Ga2Cu3Pd3 in Pmmm by r2SCAN meta-GGA => total magnetic moment per atom 0.0 μ_B/atom
Hg2Li7 in P-3m1 by r2SCAN meta-GGA => total magnetic moment per atom 0.0 μ_B/atom
ThMn3Al2 in P6/mmm by r2SCAN meta-GGA => total magnetic moment per atom 0.0 μ_B/atom
RuCo3Sc4 in P4/mmm by r2SCAN meta-GGA => total magnetic moment per atom 0.0 μ_B/atom